PbPoMnO6 [#149], neutral O-site vacancy, 27-atom cell by HSE → calculated widest DOS gap near the Fermi level EF 1.346 eV, calculated highest occupied to lowest unoccupied eigenvalue gap 1.346 eV, total spin moment per cell 7 μB, largest on-site spin moment 2.955 μB
Sr3FeN3 [P63/m], Ba substituting for Sr, 1 in 12 by MACE-MPA-0 (machine-learned potential) → energy of substitution 0.46 eV
HfSc4N5(010) surface [#71], 8.9 Å film by GGA-PBEsol (remark: doubtful) → electron work function 2.58 eV
Ca2CdSbBi [#36] by GGA-PBEsol → lowest optical phonon frequency at Γ (imaginary shown as negative) 38.48 1/cm
W2B [I4/mcm], Ge substituting for W, 1 in 16 by AM05 → density of states N(E) averaged over approximately EF ± 0.4 eV 0.498 states/eV per atom
Mn6CN2 [#162] by OFR2 → density of states N(E) averaged over approximately EF ± 0.4 eV 0.636 states/eV per atom, electron spin polarization in an energy window around EF 10.29 %, largest on-site spin moment 2.325 μB
SrRh2SiGe [P4/nmm] by PET-OMat-S (machine-learned potential) → GH 43.56 GPa, VRH Young's modulus 115.5 GPa, c11 163.6 GPa, c12 79.65 GPa, c13 87.85 GPa, c33 153.2 GPa
HfScN(11-20) surface [#156], 4.8 Å film by HISS (remark: doubtful: it includes the strain energy of another functional's geometry) → surface energy per unit area 2.08 J/m²
Ga4In2PAs5 [#8], neutral Ga-site vacancy (site 3 of 4), 36-atom cell, from the pure elements by vdW-DF3-opt2 (remark: doubtful: it includes the strain energy of another functional's geometry) → defect formation enthalpy ΔHf 3.09 eV
ordered Cd0.5Zn0.5Se [#31] by HSE → cell volume per atom 25.9 Å³/atom
HfCu2Se3 [#11], 2D slab, 1 layer by HISS+SOC → effective mass of electrons 0.35 m_0
In8AuLa2 [#123], Sr replacing La, 1 in 8 by r²SCAN → density of states N(E) averaged over approximately EF ± 0.4 eV 0.421 states/eV per atom
ordered Cd0.25Hg0.25Zn0.5Se0.875S0.125 [#6] by r²SCAN (remark: doubtful: it includes the strain energy of another functional's geometry) → E_f -0.65 eV atom⁻¹
InCoIrHf(110) surface [#216], 9.0 Å film by HSEsol → net spin moment 0.28 μB/atom
HfZr3N4 [C2/m], C substituting for N (next to 1 Hf and 5 Zr), 6.25% C by optB88-vdW → density of states N(E) averaged over approximately EF ± 0.4 eV 0.324 states/eV per atom
TiCo [Immm] by r²SCAN → unit-cell parameter a 2.890 angstrom, lattice constant b 3.990 angstrom, cell parameter along the c axis 13.56 angstrom, D_calc 6.805 g/cc, average nearest-neighbor distance 2.439 angstrom, mean nearest-neighbour (NN) distance of cobalt for a coordination number of 11 2.626 angstrom
Nb2MnGe [#40] by GGA-PBEsol → E_f -0.28 eV atom⁻¹
Ga2Ag2Mg2Ba(10-11) surface [#166], 11.6 Å film by r²SCAN (remark: doubtful) → density of states N(E) averaged over approximately EF ± 0.2 eV 0.411 states/eV per atom
ordered Mg0.5Zn1.5LaAl2 [#21], Hg replacing Al (site 1 of 3), 1 in 12 by GGA-PBEsol → density of states N(E) averaged over approximately EF ± 0.4 eV 0.361 states/eV per atom
NbZrHf2N4 [#123], neutral Hf-site vacancy, 32-atom cell by optPBE-vdW → density of states N(E) averaged over approximately EF ± 0.4 eV 0.372 states/eV per atom
Nb6MoSn [Pm-3], neutral Nb vacancy, 32-atom cell by BEEF-vdW → density of states N(E) averaged over approximately EF ± 0.4 eV 0.885 states/eV per atom
Pb3S2Te [C2/c], (010) surface, 19.5 Å film by LDA → valence band maximum below the vacuum level 4.84 eV
WTa2ZrC4 [#119] by r²SCAN → unit-cell parameter a 4.494 angstrom, cell parameter along the c axis 8.954 angstrom, D_calc 12.58 g/cc, average nearest-neighbor distance 2.222 angstrom, shortest interatomic distance d_min 2.205 angstrom
ordered Ga0.5Al0.5P0.75As0.25(11-20) surface [#156], 9.7 Å film by PET-OMAD-S (machine-learned potential) → surface energy per unit area 0.79 J/m²